DFT results

compound	case	method	remark	result
Ge3≡Ge• dangling bond near the GeO2/Ge(001) interface	1.5 Å into the Ge from interface 2, total charge 0, reaction: Ge-H → bare Ge + H in a nearby bond	HISS + transition-state theory with a kT/h prefactor	one path at one site in one model; may include a change elsewhere in the stack; more than one step, with one saddle converged; the products have a lower arrangement; not checked against measurements	zero-point-corrected log10 of the reverse reaction rate in s⁻¹ at 125 °C 5.6; zero-point-corrected log10 of the reverse reaction rate in s⁻¹ at 400 °C 8.8
an O vacancy with added H near the interface of amorphous SiO2 on amorphous InGaZnO4 (model 2)	0.5 Å into the amorphous SiO2 from interface 2	HISS	one site in one model; includes a wider rearrangement of the stack; the passivant doesn't stay bonded at the defect; its depth differs with its charge; not checked against measurements	Eb(H) at EF = EV of a-InGaZnO4 (vs. free H atom, Eb > 0 means bound) 5.92 eV; Eb(H) at EF = midgap of a-InGaZnO4 (vs. free H atom, Eb > 0 means bound) 4.15 eV